Computed values

Compound; System; Method; Remark; ¹¹⁵In quadrupole coupling C_Q (eQV_zz/h) [MHz]
low-density a-InGaZnO4 (ρ = 5.24 g/cm³); "In atom (bonded to 6 O; 2.73 Å from the defect) at interstitial H (charge -1; as a hydroxyl; nearest metals Zn at 2.7 Å, In at 2.7 Å, Ga at 3.0 Å, Ga at 3.1 Å and In at 3.2 Å)"; LAK on r2SCAN geometries; "such values missed their lab check, which had only other elements; a learned potential made the glass; metals trap two of the electrons, and in HSE06 such forms are almost never as stable as charge +1; includes a lasting rearrangement of the glass"; 289